DFT results

## gas-phase dissociative electron attachment e⁻ + i-Si4H10 → Si(SiH3)3⁻ + H
B2GP-PLYP-D3(BJ)//ωB97X-D3(BJ) results
remark: not checked against measurements
thermodynamic threshold energy at 0 K: 1.11 eV